PET-OMAD-S (machine-learned potential) run on orthorhombic MgCdSeS [Pmm2, No. 25] (remark: without LO-TO splitting) finished: highest zone-center phonon = 265 cm⁻¹